First-principles data

## niobium tin antimonide Nb₆SnSb (#200)
r²SCAN results
shear modulus: 63.6 GPa
Young's modulus: 170 GPa
Poisson ratio: 0.34
density: 8.94 g/cm³
hydrostatic bulk modulus: 176 GPa
universal anisotropy index: 0.22

## Heusler InPd₂Sc
r²SCAN results
shear modulus: 44.0 GPa
Young's modulus: 119 GPa
Poisson ratio: 0.35
density: 8.88 g/cm³
hydrostatic bulk modulus: 133 GPa
universal anisotropy index: 1.3